{"formula": "lanthanum ruthenium germanide La₃RuGe₂", "sg": "No. 62", "xc": "DFT-r2SCAN", "relative mass taken up as H₂ in the first step [%]": 0.20}
{"formula": "La-Ru-Pb compound La₃RuPb", "sg": "No. 63", "xc": "DFT-r2SCAN", "relative mass taken up as H₂ in the first step [%]": 0.56}
{"formula": "niobium molybdenum antimonide Nb₅MoSb₂", "sg": "No. 140", "xc": "DFT-r2SCAN", "relative mass taken up as H₂ in the first step [%]": 0.61}